{"compound": "monoclinic ZrO₂", "system": "Mg-on-Zr substitution adjacent to a Ge-on-Zr substitution, charge -1, spin 1/2, about C1 symmetry, nucleus: Zr with 7 O at 2.09 to 2.21 Å, 3.12 Å from the atom with the most spin", "method": "PBEsol on HSE06 geometries", "remark": "this charge is never the stable one", "⁹¹Zr quadrupole coupling constant CQ [MHz]": -22.7, "atomic spin population (Voronoi partitioning) [electrons]": -0.004}